Calculated properties

θ-Al2O3 (C2/m), Mg on Al's site next to Si on Al's site, charge +1, spin 1/2, on the Al site with 4 O at a mean 1.77 Å and the Al site with 6 O at a mean 1.93 Å, about C1 symmetry, nucleus: Al with 6 O at 1.87 to 1.96 Å, 1.96 Å from the atom with the most spin
functional: HSE06
remark: HSE06, which gave the structure, may spread the hole too far; the isotropic part lacks core polarization
smallest-magnitude principal value of the ²⁷Al hyperfine tensor: -13.5 MHz
intermediate-magnitude principal value of the ²⁷Al hyperfine tensor: -16.6 MHz
aluminum-27 A-tensor principal value with the largest magnitude: -16.7 MHz

AlN, Ti atom occupying an Al lattice site neighboring a H interstitial defect, charge -1, spin 1/2, about Cs symmetry, nucleus: Al with 4 N at 1.83 to 1.91 Å, 3.17 Å from the atom with the most spin, mean of 2 alike
functional: HSE06
remark: the isotropic part lacks core polarization
smallest-magnitude principal value of the ²⁷Al hyperfine tensor: 21.6 MHz
intermediate-magnitude principal value of the ²⁷Al hyperfine tensor: 22.0 MHz
aluminum-27 A-tensor principal value with the largest magnitude: 26.1 MHz